According to r²SCAN on r²SCAN+rVV10 geometries, an F atom (in F3S; bonded to S; one of 3 alike) of reacted SF6 (split into F3S (on Ni) and 3 × F (on Si)) on clean NiSi(010) surface (indexed in Pnma with b as the shortest axis) (coverage 0.89 per nm²) (remark: the thin slab distorts; the surface is metastable, as it has a lower form; other products may be lower) has a Bader atomic charge q(F) in the electronic ground state of -0.65 e, a final-state partial charge on F from Bader analysis, including the charge of the core hole of 0.01 e, a core-hole-induced increase in the adsorbate's Bader electron count (overestimates CT) of 0.85 and a difference between the highest and lowest initial-state F 1s shifts of like atoms of 0.19 eV. At the ωB97X-D3(BJ) level, gaseous In(OMe)2 (name: dimethoxoindium) shows a Hirshfeld partial charge on indium of 0.58 e, a Hirshfeld charge per OMe ligand of -0.29 e, a Hirshfeld spin density on In of 0.63 and a ρ_spin(Hirshfeld) per OMe ligand of 0.18. At the rev-vdW-DF2//r²SCAN+rVV10 level, the etch reaction LiF(s) + CH4(g) → Li(CH3)(g) + HF(g) of solid LiF in Fm-3m (remark: only r2SCAN+rVV10 has a lab check's verdict) shows an overall reaction energy per atom removed of 5.36 eV. At the PBEsol level, the fcc Cu(001) / Al-terminated θ-CuAl2(001) junction (listed from the bottom up, matched at 29:5 surface cells, strained by up to 0.7%, each crystal's close-packed rows turned from the last one's by 3°) (remark: the same calculation in r2SCAN missed its lab check; an idealized interface) shows a work of adhesion between the lower Cu and the upper CuAl2 of 2.59 J m-2. At the r2SCAN level, Si3Ge in the P-4m2 structure with 6.25% substitution of Ge by Ga (7.5×10²⁰ cm⁻³) (ordered alloy, periodic array of neutral dopants, at the undoped r2SCAN lattice, no spin-orbit coupling) (remark: not checked against measurements) shows a Fermi energy measured down from the top of the valence band in the dopant-free host with as many holes and a uniform neutralizing background of 0.284 eV. At the ωB97M-V/C-PCM//B3LYP-D4 level, the aqueous cleavage of the Si-O bond of Si(OSi(OH)3)F2-OSi(OH)3 (a cluster model of SiO2) by H3PO4 (3 further explicit waters, etchant at 1 mol/L, associative path) (remark: this method missed its lab check) shows a Gibbs free energy of association of the separated reactants into the reactant complex at 25 °C of 23.8 kJ/mol, a G(adduct intermediate) − G(separated reactants) at 25 °C of 27.0 kJ/mol, a Gibbs free energy ΔG at 25 °C of the second transition state, involving cleavage of the Si–O bond and 2 hydrogen transfers, referenced to infinitely separated reactants of 49.7 kJ/mol and a relative free energy of the product complex (PC) at 25 °C, with the sum of the isolated reactants set to zero of 37.2 kJ/mol. According to ωB97X-D3(BJ), gaseous P2 (name: diphosphorus) has an E_ZPE of 0.054 eV and a harmonic frequency ωe of 879 cm-1. According to r²SCAN + harmonic transition-state theory, a two-Si-backed N dangling-bond trap near the Si3N4-on-Si(001) interface (0.1 Å into the Si from interface 2, total charge 0, reaction: N-H → bare N + H in a nearby bond) (remark: one path at one site in one model; only H's modes are counted; no tunnelling; not checked against measurements) has a KIE (kH/kD) of the forward reaction at 125 °C of 4.6, a KIE (kH/kD) of the forward reaction at 400 °C of 2.6, a H/D KIE for the reverse step at 125 °C of 1.6 and a H/D KIE for the reverse step at 400 °C of 1.5. According to r²SCAN+rVV10, atomic H adsorbed on hydroxylated α-Al2O3(1-102), with 4.1 terminal OH and 4.1 bridging OH per nm² (coverage 0.82 per nm²) has a distortion energy of the surface on adsorption of 1.74 eV, an interaction energy of the deformed adsorbate and surface of -2.50 eV, a nonlocal correlation contribution to the adsorption energy (dispersion) of -0.07 eV, a change in zero-point energy upon adsorption of 0.32 eV and a harmonic wavenumber of the highest-frequency adsorbate mode of 3605 cm-1. At the PBEsol on rescaled r²SCAN geometries (VASP) level, N_C at the (0001) double Shockley stacking fault (2SSF) of type (6,2) in silicon carbide (SiC) in P63mc, no. 186 (4H polytype, Zhdanov numbers counted towards the Si face, charge +1) (remark: not checked against measurements; uncertain by about 0.01 eV from the potential step across the fault) shows a segregation energy (on the site nearest the fault plane, negative if bound, from the bulk's hexagonal site, from the side of the polar fault on which the guest's energy is lower) of 0.153 eV and a segregation energy (on the lowest site near the fault, negative if bound, from the bulk's hexagonal site, from the side of the polar fault on which the guest's energy is lower) of 0.039 eV. According to binary-encounter-Bethe (BEB) theory on Hartree-Fock orbitals with an ωB97M-V threshold, gaseous Pb(OH) (name: hydroxolead) (remark: not checked against measurements; too low, as an outer core shell is left out) has a Maxwellian-averaged ionization rate coefficient at an electron temperature of 2 eV of 8.3e-16 m³/s, a Maxwellian-averaged ionization rate coefficient at an electron temperature of 3 eV of 3.9e-15 m³/s, a Maxwellian-averaged ionization rate coefficient at an electron temperature of 5 eV of 1.6e-14 m³/s and a Maxwellian-averaged ionization rate coefficient at an electron temperature of 10 eV of 5.8e-14 m³/s. At the r2SCAN level, an In atom (bonded to 5 O; 3.94 Å from the defect) at an O vacancy (charge 0; the missing O was bonded to 1 In and 2 Ga; nearest metals In at 1.6 Å, Ga at 1.7 Å, Ga at 2.1 Å, Ga at 3.5 Å and Ga at 3.7 Å) in amorphous InGaZnO_x (In/Ga/Zn molar ratio 1/2/1) (remark: not checked against measurements; a learned potential made the glass; with the core hole its sign may differ) shows an In 1s XPS binding energy shift (initial-state approximation) referenced to the mean of all In sites in the defect-free film of -0.19 eV and a change in the atom's initial-state In 1s binding energy on introducing the defect of -0.31 eV. According to scalar-relativistic LDA, an isolated pair of neutral Ga and Bi atoms (lowest electronic state found, relative to the separate atoms) (remark: not checked against measurements; lacks spin-orbit coupling, which matters here) has an interatomic potential at 1.1 Å of 130.9 eV, an interatomic potential at 1.2 Å of 81.96 eV, an interatomic potential at 1.3 Å of 51.67 eV, an interatomic potential at 1.4 Å of 32.52 eV, an interatomic potential at 1.5 Å of 20.20 eV and an interatomic potential at 1.6 Å of 12.17 eV. At the optB88-vdW//rev-vdW-DF2 level, the dissociation of adsorbed CH2NH into adsorbed CH2 and NH on the Si-terminated CoSi2(111) surface (remark: the same calculation in rev-vdW-DF2 missed its lab check; the barrier may be too low, as DFT didn't follow the whole path) shows an activation barrier relative to the adsorbed reactant of 1.10 eV and an apparent activation energy relative to the gas-phase reactant of -0.48 eV. At the ωB97M-V//ωB97X-D3(BJ) level, the reaction HNO3(g) + e⁻ → H⁺(g) + NO3⁻(g) + e⁻ (parent molecule: nitric acid) (remark: not checked against measurements) shows a minimum energy thermochemically required for the reaction at 0 K of 13.84 eV. At the LDA level, centrosymmetric orthorhombic Hf0.5Zr0.5O2 (Pbcn) (clamped to the polar phase's (001) plane at -1% biaxial strain, in its own lowest orientation, one quasi-random Hf16Zr16O64 cell) (remark: not checked against measurements) shows a smallest pseudocubic lattice constant of 4.947 Å, an intermediate pseudo-cubic cell parameter of 5.146 Å and a pseudocubic long-axis length of 5.584 Å.